Y2Hf3N6 (space group C2/m) by HSE06 -> calculated minimum direct band gap 2.01 eV